Computed values

r2SCAN with half a core hole run on amorphous In-Ga-Zn oxide (In:Ga:Zn = 1:3:6), O atom (of a hydroxyl; neighbours Ga at 1.99 Å (which has 4 O), Zn at 2.03 Å (4 O), Zn at 2.15 Å (4 O); H at 0.969 Å; 0.97 Å from the defect) at interstitial H (charge +1; as a hydroxyl; nearest metals Ga at 2.4 Å, Zn at 2.4 Å, Zn at 2.6 Å, Ga at 3.2 Å and Zn at 3.4 Å) (remark: such values missed their lab check; a learned potential made the glass) finished: shift in the O K-edge absorption threshold with respect to the same atom without the defect = 2.17 eV, ΔE_centroid (O K-edge XAS, relative to the same atom without the defect) = 1.20 eV